1. NiAs-type NiPb: r2SCAN meta-GGA modulus of rigidity (G) 43 GPa, Young's modulus 113 GPa
2. Sc5Sb2 in C2/c, No. 15: r2SCAN+rVV10 modulus of rigidity (G) 28 GPa, Young's modulus 74 GPa
3. Pd5Hg3 in Cmmm: r2SCAN meta-GGA modulus of rigidity (G) 35 GPa, Young's modulus 97 GPa
4. TmMoO4 in C2/c, No. 15: r2SCAN meta-GGA modulus of rigidity (G) 78 GPa, Young's modulus 205 GPa
5. Y6Tl3O2 in I4/mmm, No. 139: r2SCAN+rVV10 modulus of rigidity (G) 37 GPa, Young's modulus 96 GPa
6. ErMnSi in Pnma, No. 62: r2SCAN meta-GGA modulus of rigidity (G) 61 GPa, Young's modulus 148 GPa
7. NbRu2Pt in P4/mmm: r2SCAN+rVV10 modulus of rigidity (G) 176 GPa, Young's modulus 441 GPa
8. La31Y in Pm-3m, No. 221: r2SCAN meta-GGA modulus of rigidity (G) 9 GPa, Young's modulus 25 GPa
9. ZrReP in Pnma, No. 62: r2SCAN meta-GGA modulus of rigidity (G) 115 GPa, Young's modulus 295 GPa
10. AgBe16Sn15As32 in P-4, No. 81: r2SCAN meta-GGA modulus of rigidity (G) 38 GPa, Young's modulus 96 GPa
11. half-Heusler YNiSb: r2SCAN meta-GGA modulus of rigidity (G) 61 GPa, Young's modulus 152 GPa
12. ZnGa2SiSb4 in I-42m, No. 121: r2SCAN+rVV10 modulus of rigidity (G) 35 GPa, Young's modulus 87 GPa